Calculated properties

## reaction Ru(dmbd)(CO)3* → Ru(CH3C(CH2)C(CH2)CH2)(CO)3* + H* on Al-terminated RuAl(100) precovered with 1.9 CH3CH(CH2)CH3 per nm², 1.61 nm² cell, dmbd: 2,3-dimethylbutadiene
rev-vdW-DF2 results
remark: this method missed its lab check on clean surfaces' barriers; any barrier to entering the layer is left out; DFT didn't follow the whole path
energy of the transition state relative to the gas-phase reactant: -0.19 eV

## CH₃CH₂I(ads) → CH₃CHI(ads) + H(ads) on Rh(111) at a CH₂CHCH₂ precoverage of 3.0 nm⁻², periodic surface cell of 1.01 square nanometres
RPBE//rev-vdW-DF2 results
remark: the barrier may be too high, as the path starts above the reactants' lowest state; any barrier to entering the layer is left out
energy of the transition state relative to the gas-phase reactant: 1.76 eV

## dissociation of Ir(CH₂CHCH₂)₃* into Ir(CH₂CHCH₂)₂* and CH₂CHCH₂* on the Ir(111) surface precovered with CH₂CHCH₂ at 1.9 nm⁻², periodic surface cell of 1.61 square nanometres
optB88-vdW//rev-vdW-DF2 results
remark: the same calculation in rev-vdW-DF2 missed its lab check on clean surfaces' barriers; any barrier to entering the layer is left out
energy of the transition state relative to the gas-phase reactant: -0.60 eV

## reaction HI* → H* + I* on Ru(0001) precovered with 2.9 tmm per nm², 1.02 nm² cell, tmm: trimethylenemethane
r²SCAN+rVV10//rev-vdW-DF2 results
remark: the same calculation in rev-vdW-DF2 missed its lab check on clean surfaces' barriers; any barrier to entering the layer is left out
energy of the transition state relative to the gas-phase reactant: -0.15 eV